{"formula": "C15 ScIr₂", "sg": "Fd3̄m", "case": "Y_Sc, substitution level 1/8", "xc": "r2SCAN", "ΔE_sub [eV]": -0.19}
{"formula": "K2NbSnO6", "sg": "Fm-3m", "case": "Ga substituting for Sn, 1 in 4", "xc": "r²SCAN+SOC", "remark": "doubtful: it includes the strain energy of another functional's geometry", "ΔE_sub [eV]": 1.97}
{"formula": "CsZn₄P₃", "sg": "P4/mmm", "case": "Se_P (8-fold site), substitution level 1/12", "xc": "PBEsol", "remark": "doubtful", "ΔE_sub [eV]": -0.04}
{"formula": "SiO₂", "sg": "C2/m", "case": "Pd_Si (site 1 of 2), substitution level 1/12", "xc": "TM", "remark": "doubtful: it includes the strain energy of another functional's geometry", "ΔE_sub [eV]": 11.26}
{"formula": "Sc₂GaAl₃N₆", "sg": "P4mm", "case": "Pb_Al (site 3 of 3), substitution level 1/12", "xc": "HSE06", "ΔE_sub [eV]": 7.22}
{"formula": "tetragonal BaMoO₄", "case": "Pd_Mo, substitution level 1/4", "xc": "WC", "remark": "doubtful: it includes the strain energy of another functional's geometry", "ΔE_sub [eV]": 10.96}
{"formula": "marcasite-type RuN₂", "case": "B_N, substitution level 1/16", "xc": "r²SCAN+SOC", "remark": "doubtful: it includes the strain energy of another functional's geometry", "ΔE_sub [eV]": 0.20}
{"formula": "NiAl₂O₄", "sg": "I4₁/amd", "case": "Ru_Al, substitution level 1/8", "xc": "r2SCAN", "remark": "doubtful: the reference from which the result counts may be unsound", "ΔE_sub [eV]": 4.74}